{"compound": "clean (111) facet of Cu", "system": "dimethylbis(methylcyclopentadienyl)hafnium adsorbed on a full inhibitor layer of aniline (bound by aniline → C6H6N* + ½ H2; 5.4 per nm²), less one molecule per cell,, simulation cell cross-section 1.48 nm²", "method": "r2SCAN+rVV10", "d_min(Hf_molecule–H_inhibitor) [Å]": 3.33, "z-position of the precursor Hf relative to the top heavy atom of the undisturbed layer [Å]": 3.7, "net Bader charge on the adsorbed molecule [e]": 0.00}
{"compound": "W(110) surface covered by half a monolayer of oxygen on triply coordinated sites in a (2×1) pattern", "system": "tetrakis(dimethylamido)hafnium adsorbed on a full inhibitor layer of aniline (bound by aniline → C6H6N* + ½ H2; 3.5 per nm²), simulation cell cross-section 1.70 nm²", "method": "r2SCAN+rVV10", "d_min(Hf_molecule–H_inhibitor) [Å]": 3.12, "z-position of the precursor Hf relative to the top heavy atom of the undisturbed layer [Å]": 3.7, "net Bader charge on the adsorbed molecule [e]": 0.01}